{"compound": "Si–N bond-breaking reaction of Si(NHSiH₃)₂(OH)-NHSiH₃ (a cluster representing silicon nitride) with HF and H₃PO₄ in water", "system": "microsolvated by 3 additional H2O, c(preassociated etchant) = 1 mol/L, competing associative path, not the lowest path found", "method": "ωB97M-V/SMD//B3LYP-D4", "remark": "this method missed its lab check; ωB97M-V's Si-N barriers are far below those from measured etch rates", "Gibbs free energy barrier at 25 °C (largest rise from the reactants or any preceding minimum) [kJ mol⁻¹]": 46.1}
{"compound": "the aqueous cleavage of the Si-N bond of Si(NH2)3-NHSi(CH3)3 (a cluster model of SiCN) by H3PO4", "system": "3 further explicit waters, etchant at 1 mol/L, associative path", "method": "ωB97M-V/SMD//B3LYP-D4", "remark": "this method missed its lab check; probably overstates the barrier, as another protonated group would leave first; ωB97M-V's Si-N barriers are far below those from measured etch rates", "Gibbs free energy barrier at 25 °C (largest rise from the reactants or any preceding minimum) [kJ mol⁻¹]": 44.4, "log₁₀(k_TST/s⁻¹) per bond (25 °C, [etchant] = 1 M)": 5.0}